r2SCAN+rVV10 predicts that YScO3(100) on Pt(110) (remark: this method missed its lab check) has a clamped-ion relative permittivity of the film in the thickness direction of 4.43. r2SCAN+rVV10 with HSE06 band edges gives Sb2Te(0001) on ferroelectric orthorhombic HfO2(100) (remark: this method failed a lab check: a barrier's change between two metals on one substrate) a barrier height ΦBn of 1.93 eV and a barrier height ΦBp of 4.11 eV. HSE06 gives Zn in place of Ga at the interface of Pd(001) on GaAs(001) (1.56×10¹⁴ per cm²) (remark: an idealized interface; the same calculation in r2SCAN failed its lab check on Si and Ge) an energy at the Ga site in bulk GaAs relative to the main interface site of 0.55 eV and an energy on the Ga site in the third GaAs atomic layer relative to the main interface site of 0.00 eV. r2SCAN+rVV10 predicts that NaTmS2(0001) on Sr2PdO3(001) has an interfacial work of separation of 0.72 J m⁻², a smallest cross-interface atomic separation of 2.13 angstrom and an interface dipole of -0.79 eV.